formula	space group	system	theory	density of states within about 0.2 eV of the Fermi level [states/eV per atom]
(100)-oriented titanium monosilicide surface	Cmmm, no. 65	7.2 Å slab	PBEsol	0.671